formula & space group & system & functional & remark & result \\
\hline
MnCo2Al4 & R-3m, #166 & - & MACE-MPA-0 (machine-learned potential) & not the ground state & lowest zone-center optical phonon frequency (negative if imaginary) 128.7 1/cm \\
Sn2ZrS2Se4 & P-3m1, #164 & cell parameters taken from Sn2TiS2Se4 & r²SCAN+rVV10 & - & lowest zone-center optical phonon frequency (negative if imaginary) 21.08 1/cm \\
ZnHfO3 & R-3, #148 & - & PBEsol & - & lowest zone-center optical phonon frequency (negative if imaginary) 107.3 1/cm; average high-frequency dielectric constant 4.774; direction-averaged n(0) 2.185; refractive index difference ne − no -0.132 \\
RbLuS2 & P63/mmc, #194 & cell parameters taken from RbScS2 & HSE06 & - & lowest zone-center optical phonon frequency (negative if imaginary) 40.91 1/cm \\
Ca3S2Se & P-3m1, #164 & biaxially strained by -2.4% in the (10-10) plane & PBEsol & - & lowest zone-center optical phonon frequency (negative if imaginary) 117.0 1/cm; average lattice thermal conductivity at 300 K 11.91 W/m-K; lattice thermal conductivity perpendicular to the c axis at 300 K 12.46 W/m-K; c-axis κ_lat at 300 K 10.82 W/m-K; mean phonon thermal conductivity κph at 300 K, excluding phonon-isotope scattering 12.59 W/m-K \\
BePb4S5 & Immm, #71 & - & PBEsol & - & lowest zone-center optical phonon frequency (negative if imaginary) -285.3 1/cm \\
ZrNb3C3 & R3m, #160 & - & r²SCAN & - & lowest zone-center optical phonon frequency (negative if imaginary) 61.73 1/cm \\
Hf3Sc2Zn & P4/mmm, #123 & - & HSE06 & - & lowest zone-center optical phonon frequency (negative if imaginary) 61.53 1/cm \\
ordered Ba0.5Sr0.5 & Cmmm, #65 & - & LDA & - & lowest zone-center optical phonon frequency (negative if imaginary) 30.32 1/cm \\
K2SrPb2Se4 & C2/m & - & HSE06 & - & lowest zone-center optical phonon frequency (negative if imaginary) 28.24 1/cm \\
InRhPdZn & F-43m, #216 & - & PET-OMAD-S (machine-learned potential) & - & lowest zone-center optical phonon frequency (negative if imaginary) 139.1 1/cm \\
Zn2HgSe2Te & Cm & +1.5% shear strain between [100] and [010] & PET-MAD-S 1.6 (machine-learned potential) & - & lowest zone-center optical phonon frequency (negative if imaginary) 26.56 1/cm \\